Simulation summary

crystal & space group & system & functional & remark & result \\
\hline
baddeleyite-type HfO$_{2}$ & - & magnesium dopant on a hafnium site complexed with an yttrium dopant on a hafnium site, charge 0, spin 1/2, about C1 symmetry, nucleus: O with 1 O at 1.32 Å, 1 Hf at 2.29 Å and 1 Mg at 2.30 Å, with the most spin & r²SCAN on HSE06 geometries & the sign means little, as η is near 1 & eQV_zz/h at the ¹⁷O nucleus 14.4 MHz \\
α-quartz SiO2 & P3221 & Ge on Si's site next to Zr on Si's site, charge -1, spin 1/2, about C1 symmetry, nucleus: O with 1 Si at 1.59 Å and 1 Ge at 1.83 Å, 1.83 Å from the atom with the most spin & r²SCAN on HSE06 geometries & a lower, rearranged state exists & eQV_zz/h at the ¹⁷O nucleus -4.44 MHz; Voronoi spin population of the atom 0.133 electrons \\
hexagonal La$_{2}$O$_{3}$ & - & hafnium dopant on a lanthanum site complexed with a vacancy on the oxygen sublattice, charge 0, spin 1/2, on the O site with 4 La at a mean 2.39 Å, about Cs symmetry, nucleus: O with 1 Hf at 2.04 Å and 3 La at 2.38 to 2.47 Å, 2.45 Å from the atom with the most spin, mean of 2 alike & DD-PBE0 on HSE06 geometries & this charge is never the stable one; the sign means little, as η is near 1 & eQV_zz/h at the ¹⁷O nucleus 0.69 MHz \\
OZn & - & molybdenum dopant on a zinc site, charge +3, spin 1/2, about Cs symmetry, nucleus: O with 3 Zn at 1.95 to 1.98 Å and 1 Mo at 2.16 Å, 2.16 Å from the atom with the most spin & DFT-HSE06 & the sign means little, as η is near 1 & eQV_zz/h at the ¹⁷O nucleus 0.47 MHz; EFG asymmetry (V$_{xx}$ − V$_{yy}$)/V$_{zz}$ 1 \\
ordered Hf$_{0.5}$Zr$_{0.5}$O$_{2}$ & Pc & nitrogen dopant on an oxygen site complexed with a nitrogen dopant on an oxygen site, polar orthorhombic phase, Hf and Zr in alternate (001) planes, charge -1, spin 1/2, on the O site with 2 Hf and 1 Zr at a mean 2.11 Å and the O site with 2 Hf and 2 Zr at a mean 2.19 Å, about C1 symmetry, nucleus: O with 2 Zr at 2.02 to 2.22 Å and 1 Hf at 2.11 Å, 2.86 Å from the atom with the most spin & DFT-HSE06 & this charge is never the stable one; the sign means little, as η is near 1 & eQV_zz/h at the ¹⁷O nucleus 1.68 MHz; EFG asymmetry (V$_{xx}$ − V$_{yy}$)/V$_{zz}$ 0.91 \\
zircon-type O$_{4}$SiZr & - & phosphorus dopant on a silicon site complexed with a vacancy on the zirconium sublattice, charge 0, spin 1/2, about C1 symmetry, nucleus: O with 1 Si at 1.63 Å and 2 Zr at 2.13 to 2.33 Å, 2.76 Å from the atom with the most spin & DD-PBE0 on HSE06 geometries & this charge is never the stable one; the sign means little, as η is near 1 & eQV_zz/h at the ¹⁷O nucleus 2.79 MHz \\
theta-Al$_{2}$O$_{3}$ & - & hafnium dopant on an aluminum site, charge 0, spin 1/2, on the Al site with 6 O at a mean 1.93 Å, about Cs symmetry, nucleus: O with 2 Al at 1.76 to 1.81 Å and 1 Hf at 2.04 Å, 2.04 Å from the atom with the most spin, mean of 2 alike & r²SCAN on HSE06 geometries & - & eQV_zz/h at the ¹⁷O nucleus -1.27 MHz; Voronoi spin population of the atom 0.079 electrons \\
rutile O$_{2}$Ti & P4$_{2}$/mnm & chromium dopant on a titanium site, charge 0, spin 1, about C2 symmetry, nucleus: O with 2 Ti at 1.93 to 1.96 Å and 1 Cr at 1.94 Å, 1.94 Å from the atom with the most spin, mean of 2 alike & r²SCAN on HSE06 geometries & - & eQV_zz/h at the ¹⁷O nucleus -2.39 MHz; Voronoi spin population of the atom 0.012 electrons \\
MgO & - & zinc dopant on a magnesium site, charge +1, spin 1/2, about D2h symmetry, nucleus: O with 6 Mg at 2.08 to 2.12 Å, 3.0 Å from the atom with the most spin, mean of 4 alike & r²SCAN on HSE06 geometries & - & eQV_zz/h at the ¹⁷O nucleus -0.38 MHz; Voronoi spin population of the atom 0.013 electrons \\
baddeleyite (O$_{2}$Zr) & - & lanthanum dopant on a zirconium site complexed with a tantalum dopant on a zirconium site, charge +1, spin 1/2, about C1 symmetry, nucleus: O with 1 O at 2.09 Å, 1 Ta at 2.12 Å and 3 Zr at 2.22 to 2.71 Å, with the most spin & r²SCAN on HSE06 geometries & a lower, rearranged state exists & eQV_zz/h at the ¹⁷O nucleus -7.54 MHz; Voronoi spin population of the atom 0.525 electrons \\
cubic Y2O3 & Ia-3 & Ca on Y's site next to Zr on Y's site, charge +1, spin 1/2, on the Y site with 6 O at a mean 2.28 Å and the Y site with 6 O at a mean 2.28 Å, about C1 symmetry, nucleus: O with 4 Y at 2.22 to 2.37 Å, 2.98 Å from the atom with the most spin & r²SCAN on HSE06 geometries & - & eQV_zz/h at the ¹⁷O nucleus 1.30 MHz; Voronoi spin population of the atom 0.067 electrons \\
rutile GeO$_{2}$ & - & arsenic dopant on a germanium site complexed with an interstitial hydrogen atom, charge +1, spin 1/2, about C1 symmetry, nucleus: O with 2 Ge at 1.88 to 1.89 Å and 1 As at 1.92 Å, 1.92 Å from the atom with the most spin & r²SCAN on HSE06 geometries & this charge is never the stable one & eQV_zz/h at the ¹⁷O nucleus 8.06 MHz; Voronoi spin population of the atom 0.084 electrons \\